[scalar-relativistic r²SCAN] an isolated pair of neutral Rb and Os atoms, lowest electronic state found: highest occupied molecular orbital (HOMO) energy at r = 2.4 Å = -3.76 eV, highest occupied molecular orbital (HOMO) energy at r = 2.6 Å = -3.38 eV
[ωB97M-V/SMD//B3LYP-D4] the first intermediate in the aqueous cleavage of the Al-O bond of Al(OH)2(H2O)-OSi(OH)3 (a cluster model of a silicate of Al) by two HF, 3 further explicit waters, etchant at 1 mol/L, its parts already together, a path on which the metal first binds the new group; at this point: with the bond whole and a new group other than water on the metal: WBI of the Al–O bond to the leaving group = 0.56, IAO charge on the central Al atom = 1.57 e, leaving-oxygen IAO charge = -1.07 e, Al–F Wiberg index for the newly created bond = 0.54
[ωB97M-V without VV10//ωB97X-D3(BJ)] gaseous Sc(SH)3, name: tris(sulfanyl)scandium: electric dipole moment = 0.01 D
[r2SCAN] a-Ga-Zn-O (cation ratio Ga:Zn = 2:1), H atom (neighbours Zn at 1.71 Å (which has 4 O), Ga at 1.91 Å (5 O); nearest O at 2.35 and 2.36 Å) with the most spin in its sphere at interstitial H (charge 0; as H on metal; nearest metals Zn at 1.7 Å, Ga at 1.9 Å, Ga at 2.6 Å, Zn at 2.8 Å and Ga at 3.4 Å) (remark: a learned potential made the glass; the structure isn't a minimum in HSE06; this form is never the stable one in HSE06): Fermi contact term of the ¹H hyperfine interaction = 893 MHz, ¹H hyperfine interaction along the principal axis of weakest coupling = 889 MHz, principal ¹H hyperfine coupling constant of intermediate magnitude = 892 MHz, principal hyperfine parameter A_ii of ¹H (largest in magnitude) = 898 MHz
[PBE0-D3(BJ)//ωB97X-D3(BJ)] the gas-phase dissociation InCl(NH2) → In(NH2) + Cl (remark: not checked against measurements): bond strength (BDE, 0 K) = 2.34 eV
[ωB97X-D3(BJ)] gaseous Ni(MeCp), name: (methylcyclopentadienyl)nickel: Ni partial atomic charge (Hirshfeld) = 0.22 e, methylcyclopentadienyl ligand charge (Hirshfeld) = -0.22 e, Hirshfeld atomic spin population of nickel = 0.90, sum of Hirshfeld atomic spin populations over the methylcyclopentadienyl (MeCp) ligand = 0.10
[PBEsol on HSE06 geometries] SiO2/Si(111) interface, O vacancy (charge 0; 5.6 Å into the amorphous SiO2 from the interface; nearest its centre are Si at 1.2 Å, Si at 1.3 Å and O at 2.3 Å) in a stack (remark: atoms' shifts narrowly missed their lab check; one small model of the interface): defect-induced O 1s core-level binding-energy shift without final-state effects, for an individual atom 2.6 Å from the defect centre = -0.09 eV, defect-induced O 1s core-level binding-energy shift without final-state effects, for an individual atom 2.7 Å from the defect centre = 0.13 eV, defect-induced Si 2p core-level binding-energy shift without final-state effects, for an individual atom 3.0 Å from the defect centre = -0.03 eV, defect-induced O 1s core-level binding-energy shift without final-state effects, for an individual atom 3.0 Å from the defect centre = 0.03 eV, defect-induced Si 2p core-level binding-energy shift without final-state effects, for an individual atom 3.1 Å from the defect centre = 0.05 eV, defect-induced O 1s core-level binding-energy shift without final-state effects, for an individual atom 3.2 Å from the defect centre = -0.08 eV
[r²SCAN+rVV10] gaseous gallium trifluoride (GaF3), Ga atom (bonded to 3 F), isolated molecule: gallium–fluorine bond length = 1.72 Å
[r²SCAN+rVV10 on rescaled rev-vdW-DF2 geometries] single Ti-for-Si substitution 2.3 Å deep in the Mo/Si-terminated (110) slab of tetragonal MoSi2 (remark: the same calculation in rev-vdW-DF2 missed its lab check on pure metals): E_f(Ti_Si) with respect to solid Ti and Si = 0.63 eV, ΔE_seg (this site minus the equivalent site at 4.5 Å depth) = -0.23 eV
[r²SCAN+rVV10//rev-vdW-DF2] an adlayer of atomic N on Ni/Si-terminated NiSi(111), 1.16 nm² cell (remark: not checked against measurements; the surface itself rearranges; lies above a mixture of thinner and denser layers in rev-vdW-DF2): ΔE_f per adsorbate at 8.6 nm^-2 vs. N2(g), mean = -0.78 eV, ΔE_f per adsorbate at 12.1 nm^-2 vs. N2(g), mean = -0.72 eV
[DD-PBE0] F-for-O substitution in amorphous In-Zn oxide with 1 In to every 2 Zn, O site, d(O–Zn) = 1.88, 1.92, 1.94, 2.12 Å in the pristine structure (remark: a learned potential made the glass; not checked against measurements; one site in one model): transition level ε(1−/1+) measured down from the CBM = -0.97 eV
[optB86b-vdW on r²SCAN geometries] AlTi2N (P63/mmc), Mo diffusion by exchange with a vacancy, occupying the Al lattice site, associated with a missing Al atom (remark: the same calculation in r2SCAN missed its lab check; diffusion in real samples may be far faster): diffusion activation energy at the equilibrium vacancy concentration, bulk Al reference = 3.98 eV
[r²SCAN on HSE06 geometries] h-BN (P63/mmc), V_{B} defect, at the measured lattice, charge -2, spin 1/2, about Cs symmetry, nucleus: N with 2 B at 1.39 to 1.40 Å, with the most spin, mean of 2 alike (remark: in a test radical the isotropic part was over 25% off the all-electron value): isotropic part of the nitrogen-14 hyperfine tensor = 104 MHz, ¹⁴N dipolar HFCC A_dip (A∥ = A_iso + 2A_dip) = 22.0 MHz
[HSE06] α-quartz SiO2, H_{i}-F_{i} pair, charge +1, spin 1/2, about C1 symmetry, nucleus: Si with 4 O at 1.60 to 1.81 Å and 1 F at 1.63 Å, 1.81 Å from the atom with the most spin (remark: HSE06, which gave the structure, may spread the hole too far): Voronoi atomic spin population ρ = -0.009 electrons, integrated s spin density inside the atomic PAW sphere = -0.003 electrons, p-projected spin magnetization within the atom's PAW sphere = -0.005 electrons, N_d↑ − N_d↓ in the atom's PAW sphere = -0.003 electrons
[PBEsol] anatase TiO2 with 1 Pb for Ti and 2 interstitial H in 8 formula units, lowest arrangement found, stress-free, space group P2, the ideal anatase cell's axes a ≤ b (remark: not checked against measurements; includes local shifts around the defects): mean Ti polar displacement ⟨u_a⟩ = 0.029 Å, average polar shift of Ti in the b direction = 0.029 Å, average c-axis polar displacement of titanium atoms = 0.000 Å, P_ionic from formal oxidation states = 3.3 μC cm⁻²
[HSE06] rutile SnO2, Ni_{Sn} defect: Ni–O nearest-neighbour bond length for charge -1 = 2.00 Å, Ni off-site displacement, q = -1 = 0.00 Å, Ni–O nearest-neighbour bond length for charge -2 = 2.08 Å, Ni off-site displacement, q = -2 = 0.00 Å
[LAK on r²SCAN geometries] amorphous InGaZnO_x (In/Ga/Zn molar ratio 3/1/1), O atom (neighbours Ga at 1.87 Å (which has 4 O), Ga at 1.91 Å (4 O), In at 2.22 Å (6 O), In at 2.46 Å (6 O); 2.22 Å from the defect) at an O vacancy (charge +2; the missing O was bonded to 1 In and 2 Ga; nearest metals Ga at 2.0 Å, In at 2.1 Å, Ga at 2.3 Å, Zn at 2.7 Å and In at 3.4 Å) (remark: such values missed their lab check; a learned potential made the glass): C_Q(¹⁷O) = 2.49 MHz, η_Q = 0.56
[PBE0-D3(BJ)//ωB97X-D3(BJ)] dissociative electron attachment to gas-phase TaH2F yielding TaHF⁻ + H (remark: not checked against measurements): 0 K thermochemical threshold energy = 2.26 eV
[r²SCAN+rVV10] amorphous hydrogenated silicon nitride (SiN:H) with 20 atomic percent hydrogen (simulation cell Si44N62H26), reaction Si-N + H2 → Si-H + H-N of one molecule with one Si-N bond, at one 1.78 Å bond picked for a low product, with the attacked Si bonded to 4 N, and the leaving N to 3 Si at angles of 124° and 124° to the bond, in the product (remark: the glass is a bond-switching model): net atomic charge on the attacked Si (Bader) = 2.96 e, Bader charge on the leaving N atom = -1.96 e, QTAIM charge of the molecule's attacking H atom = -0.65 e, Bader charge of the transferred hydrogen = 0.42 e
[optB88-vdW//rev-vdW-DF2] surface decomposition of CH3CH(CH3)NCCH2* to CH3C(CH3)NCCH2* + H* on the Si termination of NiSi2(111) (remark: not checked against measurements): surface reaction energy ΔE, each adsorbate in its own cell = 0.50 eV
[r2SCAN] InGaZnO4 (space group R3m) doped with 1.4×10²¹ cm⁻³ Si on 11.1% of the In sites, crystalline, separate Ga and Zn layers, periodic dopants (q = 0), undoped r2SCAN cell, w/o SOC (remark: not checked against measurements): Fermi energy referenced to the CBM (RBA, dopant-free host, same electron density) = 1.338 eV, g(E_F) of the undoped host in the rigid-band model at equal electron concentration = 2.1e+21 per eV per cm³
[RPBE//r²SCAN+rVV10] Cl/W(110) with 10.6 Cl atoms nm⁻² adsorbed on the originally clean surface, reaction Cl(g) → Cl(surface), cell area 0.85 nm² (remark: r2SCAN+rVV10 missed its lab check): mean differential reaction energy over the range from zero to this coverage = -3.15 eV
[LAK ΔSCF on r²SCAN geometries] amorphous In-Ga-Zn oxide (In:Ga:Zn = 4:2:3), O atom (neighbours Ga at 1.89 Å (which has 5 O), Zn at 2.08 Å (5 O), In at 2.10 Å (6 O), In at 2.26 Å (6 O)), defect-free, quenched sample 4 (remark: not checked against measurements; a learned potential made the glass): ΔE_B(O 1s) with respect to the pristine-film O average = -0.44 eV
[transition-state theory on HSE06-D3(BJ)//r²SCAN+rVV10 with a CCSD(T) cluster correction] Si(110), with one H on each top Si atom, etch step (*Si)(*SiH)2SiF + HF(g) + NH3(g) → (*Si)(*SiH)SiF2 + *SiH2 + NH3(g) (HF breaking the Si-Si chain bond, with NH3 as the proton's relay), 1.25 nm² cell (remark: r2SCAN+rVV10 missed its lab check on barriers): log10 of the elementary-step rate constant in s⁻¹ from the adsorbed state at T = 25 °C = -13.5, log10 of the elementary-step rate constant in s⁻¹ from the adsorbed state at T = 250 °C = -2.6, log10 of the elementary-step rate constant in s⁻¹ from the adsorbed state at T = 600 °C = 3.1
[PBE0-D3(BJ)/SMD//B3LYP-D4] aqueous cleavage of the B-O bond of B(OH)2-OPO(OH)2 (a cluster model of borophosphosilicate glass) by acid hydrolysis with H3O⁺, with 3 extra explicit water molecules and 1 M etchant, via an associative route (remark: this method missed its lab check; in ωB97M-V/SMD it lies below a neighboring minimum, so is no barrier from that side; probably too high, as the hydronium must stay beside the bond): Gibbs energy ΔG of transition state 2 (transfer of hydrogen) relative to the infinitely separated reactants at 25 °C = 25.9 kJ/mol
[optB88-vdW//rev-vdW-DF2] MoO adsorbed on Mo(110) (remark: the same calculation in rev-vdW-DF2 missed its lab check): formation energy relative to Mo(s), H2O(g) and H2(g) = -0.41 eV
[r²SCAN+rVV10//rev-vdW-DF2] Ta2O5 (C2/m) (remark: not checked against measurements; has imaginary modes): heat of formation at 298 K from solid tantalum and O2 gas at 1 bar, with harmonic phonons = -3.086 eV per atom
[LDA] Y-substituted wurtzite Al0.67Sc0.33N (8.33% cation-site substitution), (0001) thin film, 0% epitaxial strain, one Al28Sc16Y4N48 SQS supercell, lowest unconstrained path found for ferroelectric switching of 48 f.u. (remark: not checked against measurements): activation barrier for ferroelectric switching = 63.6 meV per formula unit
[ωB97M-V//ωB97X-D3(BJ)] gas-phase dissociative electron attachment e⁻ + TiCl(OEt) → Ti(OEt)⁻ + Cl (remark: not checked against measurements): 0 K thermochemical threshold energy = 4.50 eV
[PBE0-D3(BJ)] gaseous ZrH (remark: spin-orbit coupling is treated only roughly; a ground state's spin is unsure): quartet-to-broken-symmetry-doublet energy difference = 22.6 kJ/mol
[ωB97M-V//ωB97X-D3(BJ)] gaseous GaMe2(nPr), name: dimethyl(propyl)gallium (remark: not checked against measurements; the ion is at best metastable): adiabatic electron affinity (AEA) = -0.14 eV, vertical detachment energy of the anion = 0.64 eV
[r²SCAN + transition-state theory with r²SCAN vibrations] the Si vacancy on Si-terminated MnP-type IrSi(011), ideal cut, lowest-energy termination (remark: this method missed its lab check on pure metals' adatoms; the perfect crystal would probably distort at 0 K; the crystal distorts easily, so it may depend on the cell): log10 of the single-defect diffusivity transverse to [100] in cm² s⁻¹ at 300 °C = -15.5